SrCu2S2 (space group I4/mmm) by DFT (r2SCAN) -> electron effective mass m* 0.34 mₑ
Co₂ScB₂ (space group Fddd) by SevenNet-l3i5 (machine-learned potential) (remark: doubtful: it relaxed to a cell whose proportions differ from the given one's by over 8%) -> lowest optical phonon frequency at Γ (imaginary shown as negative) 73.55 cm^-1